| Crystal | Space group | Functional | Result |
|---|---|---|---|
| α-NiMoO$_{4}$ | C2/m | r²SCAN+U | Ni RMS displacement per axis at 0 K 0.039 Å; Mo RMS displacement per axis at 0 K 0.032 Å; O RMS displacement per axis at 0 K 0.058 Å |
| A15 Mo$_{3}$Ga | - | r2SCAN | Mo RMS displacement per axis at 0 K 0.031 Å; Ga RMS displacement per axis at 0 K 0.037 Å |
| La2NiSnO6 | P21/c | r²SCAN+U | La RMS displacement per axis at 0 K 0.034 Å; Ni RMS displacement per axis at 0 K 0.039 Å; Sn RMS displacement per axis at 0 K 0.029 Å; O RMS displacement per axis at 0 K 0.058 Å |
| monoclinic NaSbS$_{2}$ | C2/c | r2SCAN | Na RMS displacement per axis at 0 K 0.076 Å; Sb RMS displacement per axis at 0 K 0.044 Å; S RMS displacement per axis at 0 K 0.059 Å |
| BaY$_{2}$Te$_{4}$ | Pnma | r²SCAN+rVV10 | Ba RMS displacement per axis at 0 K 0.042 Å; Y RMS displacement per axis at 0 K 0.043 Å; Te RMS displacement per axis at 0 K 0.040 Å |
| Ca2LaNbO6 | Pc | r2SCAN | Ca RMS displacement per axis at 0 K 0.048 Å; La RMS displacement per axis at 0 K 0.036 Å; Nb RMS displacement per axis at 0 K 0.032 Å; O RMS displacement per axis at 0 K 0.060 Å |
| MgMn$_{2}$O$_{4}$ | I4$_{1}$/a | r²SCAN+U | Mg RMS displacement per axis at 0 K 0.049 Å; Mn RMS displacement per axis at 0 K 0.038 Å; O RMS displacement per axis at 0 K 0.054 Å |
| Ca$_{6}$HfO$_{8}$ | Fm$\bar{3}$m | r2SCAN | Ca RMS displacement per axis at 0 K 0.046 Å; Hf RMS displacement per axis at 0 K 0.027 Å; O RMS displacement per axis at 0 K 0.055 Å |
| K$_{2}$AgP | Cmcm | r²SCAN+rVV10 | K RMS displacement per axis at 0 K 0.067 Å; Ag RMS displacement per axis at 0 K 0.046 Å; P RMS displacement per axis at 0 K 0.058 Å |
| Ta3W | P4/mmm | r2SCAN | Ta RMS displacement per axis at 0 K 0.029 Å; W RMS displacement per axis at 0 K 0.028 Å |
| beta-MoB | - | r2SCAN | Mo RMS displacement per axis at 0 K 0.030 Å; B RMS displacement per axis at 0 K 0.054 Å |
| V$_{3}$Sb$_{2}$ | C2/m | r2SCAN | V RMS displacement per axis at 0 K 0.042 Å; Sb RMS displacement per axis at 0 K 0.035 Å |